Simulation summary

## a Ga vacancy with added H near the interface of amorphous SiO2 on amorphous InGaZnO4, 2.6 Å into the amorphous InGaZnO4 from interface 1
TASK results
remark: one site in one model; the glass itself may hold the carrier; the same calculation in HSE06 missed its lab check
Fermi level above the amorphous InGaZnO4 VBM at which charge states +1 and 0 have equal formation energy: 0.54 eV

## oxygen interstitial close to the amorphous HfO2/amorphous InGaZnO4 interface, 3.9 Å into the amorphous HfO2 from interface 1, bonded to 3 Hf + 1 O at charge +2, bonded to 3 Hf at charge -2
HSE06 results
remark: one site in one model; a metastable level; the glass itself may hold the carrier; includes a wider rearrangement of the stack; the defect moves or rebonds away from this site; not converged with the cell's size; its depth differs with its charge; this method missed its lab check
Fermi level above the amorphous InGaZnO4 VBM at which charge states 0 and -2 have equal formation energy: 1.84 eV
Fermi level above the amorphous InGaZnO4 VBM at which charge states -1 and -2 have equal formation energy: 0.96 eV
(-1/-2) charge transition level below the CBM of amorphous InGaZnO4: 1.66 eV
Fermi level above the amorphous HfO2 VBM at which charge states -1 and -2 have equal formation energy: 0.59 eV
(-1/-2) charge transition level below the CBM of amorphous HfO2: 4.96 eV